Calculated properties

At the Boltzmann equation in PET-MAD, on a structure that the potential relaxed and DFT didn't level, CuB3SeS3 [C2/m] (temperature: 300) shows a mean lattice thermal conductivity at 300 K by the Boltzmann equation in a learned potential of 4.93 W/(m K), a lattice thermal conductivity in its best direction at 300 K by the Boltzmann equation in a learned potential of 8.38 W/(m K), a lattice thermal conductivity in its worst direction at 300 K by the Boltzmann equation in a learned potential of 2.00 W/(m K), a ratio of the best direction's lattice thermal conductivity to the worst's at 300 K by the Boltzmann equation in a learned potential of 4.20, a mean lattice thermal conductivity with one isotope of each element at 300 K by the Boltzmann equation in a learned potential of 5.15 W/(m K) and a mean width of the phonons, as a share of their frequency, at 300 K by the Boltzmann equation in a learned potential of 2.11 %.
According to HSE06, orthorhombic NbSbO<sub>5</sub> [Imma] has a calculated least direct gap of 3.79 eV, a calculated band gap with spin-orbit coupling of 3.53 eV, a density of 5.16 g/cm³ and an energy above competing phases of 19 meV/atom.
At the r²SCAN level, cubic Mg<sub>2</sub>Hf<sub>6</sub>CN<sub>7</sub> [Fm-3m] shows a volume of 11.4 Å³/atom.
According to r²SCAN, cubic ordered GaAs<sub>0.25</sub>P<sub>0.75</sub> [P-43m] has a volume of 20.9 Å³/atom.
According to r2SCAN+rVV10, Be3TeSe2 [Cmc21] (temperature: 300) has a lattice thermal conductivity in its best direction at 300 K by the Boltzmann equation in r2SCAN of 44.53 W/(m K), a mean lattice thermal conductivity with one isotope of each element at 300 K by the Boltzmann equation in r2SCAN of 67.85 W/(m K), a share of the heat-carrying phonons' scattering that is by four-phonon collisions at 300 K by the Boltzmann equation in r2SCAN of 5.8 %, a free path beyond which half of the heat is carried at 300 K by the Boltzmann equation in r2SCAN of 168.8 nm, a lattice thermal conductivity along a at 300 K by the Boltzmann equation in r2SCAN of 36.70 W/(m K) and a lattice thermal conductivity along b at 300 K by the Boltzmann equation in r2SCAN of 39.36 W/(m K).
At the r²SCAN level, tetragonal SrPd<sub>2</sub>Al<sub>2</sub> [I4/mmm] shows a density of 5.72 g/cm³, an energy above competing phases of 58 meV/atom, a cohesive energy of 4.16 eV/atom and a states at Fermi level of 0.51 per eV per atom.
At the G₀W₀@r2SCAN (with r2SCAN's spin-orbit coupling added) level, Sr2AlSbO6 [Fm-3m] shows a calculated least direct gap by G0W0 with spin-orbit coupling of 5.06 eV and a calculated excess of the least direct gap over the band gap by G0W0 with spin-orbit coupling of 0.00 eV.
According to r2SCAN+rVV10, rhombohedral ordered ZnGa<sub>0.5</sub>Al<sub>0.5</sub> [R3m] has a plasma frequency along a of 9.29 eV, a plasma frequency along b of 9.29 eV, a plasma frequency along c of 11.14 eV and a highest plasma frequency of any direction of 11.14 eV.
At the r²SCAN level, the (0001) hexagonal RhBO<sub>3</sub> surface [P6<sub>3</sub>22] shows a surface energy of 1.67 J/m2.
According to r²SCAN, monoclinic Pt<sub>8</sub>Ir<sub>2</sub>Te<sub>3</sub>Se<sub>17</sub> [Pm] (temperature: 300) has a lattice thermal conductivity in its best direction at 300 K by the Boltzmann equation in r2SCAN of 39.45 W/(m K), a mean lattice thermal conductivity with one isotope of each element at 300 K by the Boltzmann equation in r2SCAN of 19.73 W/(m K), a share of the heat-carrying phonons' scattering that is by four-phonon collisions at 300 K by the Boltzmann equation in r2SCAN of 5.6 %, a free path beyond which half of the heat is carried at 300 K by the Boltzmann equation in r2SCAN of 103.7 nm, a lattice thermal conductivity along a at 300 K by the Boltzmann equation in r2SCAN of 14.91 W/(m K) and a lattice thermal conductivity along b at 300 K by the Boltzmann equation in r2SCAN of 39.45 W/(m K).
According to r²SCAN, triclinic FeN<sub>4</sub> (iron tetranitride) [P-1] has a volume of 7.5 Å³/atom.
At the anisotropic Eliashberg theory in PBEsol level, rocksalt scandium monoselenide [Fm-3m] shows a superconducting temperature by anisotropic Eliashberg theory of 8.4 K.
According to r2SCAN+rVV10, trigonal PbGeAsO<sub>6</sub> [P312] has a plasma frequency along a of 2.59 eV, a plasma frequency along b of 2.59 eV, a plasma frequency along c of 3.52 eV and a highest plasma frequency of any direction of 3.52 eV.
According to r2SCAN, of the electrons alone, at long wavelengths, orthorhombic Rb<sub>2</sub>TiAs<sub>2</sub> [Ibam] has a birefringence of 1.722 and a refractive index of 2.800.
At the TASK level, tetragonal AgCdGaSiP<sub>2</sub>S<sub>2</sub> [P-42<sub>1</sub>m] shows a calculated excess of the least direct gap over the band gap in TASK of 0.00 eV.
According to r2SCAN+U, orthorhombic KRh<sub>2</sub>VO<sub>6</sub> [Cmc2<sub>1</sub>] has an energy of formation of -1.61 eV/atom.